When ordered GaSbTe0.5S1.5Se (#1) is calculated with revTPSS, the computed lowest direct bandgap is 1.529 eV. We ran HSE06 on CuAgBa2Te2F2 (#115) (at 2 GPa) and found that its computed lowest direct bandgap is 2.338 eV. We ran HSE06 on ordered Sn0.75Ge0.25O2 (#47) and found that its computed lowest direct bandgap is 2.782 eV. We ran r2SCAN on SrO3 (#41) (on the lattice of CaO3) and found that its computed lowest direct bandgap is 2.816 eV. We ran PBE0-1/3 on As4S5 (P21/m) (at 2 GPa) and found that its computed lowest direct bandgap is 3.803 eV. We ran r2SCAN+D3(BJ) on ordered In0.25Al0.25Ga0.5Te0.25Se0.75 (#8) (-0.8% biaxial strain in the (100) plane) and found that its computed lowest direct bandgap is 1.266 eV. We ran HSE06 on Ge5Si (Imm2) and found that its computed lowest direct bandgap is 1.262 eV. When YRbS2 (#166) (at 2 GPa) is calculated with PBEsol, the computed lowest direct bandgap is 2.729 eV. When ScNaO2 (#194) is calculated with PBEsol, the computed lowest direct bandgap is 4.449 eV. We ran B1WC on PbZnNa2SeS3 (#8) and found that its computed lowest direct bandgap is 1.313 eV. When thallium aluminum molybdate (TlAlMo2O8) (#164) (on the lattice of CsAlMo2O8) is calculated with HSE06, the computed lowest direct bandgap is 5.566 eV. When rock-salt calcium oxide (+1.5% shear strain between [110] and [001]) is calculated with r2SCAN, the computed lowest direct bandgap is 4.537 eV. In experiments on unstrained CaO (NaCl type, Fm-3m), the smallest direct gap is 6.88 eV (single crystal, 2 K, direct gap at X point). When SnZnTeO6 (#149) is calculated with PBEsol, the computed lowest direct bandgap is 1.450 eV. When double perovskite La2MgGeO6 is calculated with HSE06, the computed lowest direct bandgap is 6.304 eV. We ran GW (G₀W₀@r2SCAN) on Th3P4-type titanium(IV) nitride and found that its computed lowest direct bandgap is 0.863 eV. When ScLiC (#216) (-1% uniaxial strain along [111]) is calculated with HSE06, the computed lowest direct bandgap is 1.698 eV.